compound; space group; case; experiment; functional; remark; result
Ba3GaN3; -; thin (0001)-oriented layer, about 8 Å thick (on the ordered crystal's own axes), with Al for the outermost Ga; -; HSE06; -; computed direct band gap 1.548 eV
tetragonal PtPd2; I4/mmm; V_{Pt}^× defect, 27-atom cell; -; LDA; doubtful; DOS near EF (about ±0.4 eV) 1.587 states/eV per atom
monoclinic ordered Ge0.125Si0.875; Pm; In_{Ge} defect (site 2 of 2), 1 in 4; -; PBEsol; -; "lattice parameter along the a axis 7.777 angstrom; lattice parameter b 3.852 angstrom; unit cell dimension c 11.03 angstrom; mean distance between the dopant and its 4 nearest neighbours 2.533 angstrom; change in average atomic volume 1.423 %"
alpha-SnS(110) surface; -; 7.6 Å film; SnS (Pnma): electron affinity = 3.65 eV (single crystal, 300 K, XPS and IPES); HSEsol; -; CBM depth below vacuum 4.06 eV
Nowotny–Juza LiZnAs; -; -; band gap = 1.5 eV (direct); PBEsol; -; computed energy gap 0.65 eV
orthorhombic NbW3S8; Pmm2; Te_{S} defect (site 3 of 4), 1 in 16; -; LDA; doubtful: it includes the strain energy of another functional's geometry; ΔE_sub 1.86 eV
orthorhombic ordered W0.5Mo0.5(010) surface; Cmmm; 13.5 Å film; -; PBE; -; work function 4.67 eV
cuprite Cu2O; -; H_{O} defect, 1 in 8; -; r2SCAN; doubtful; ΔE_sub 3.29 eV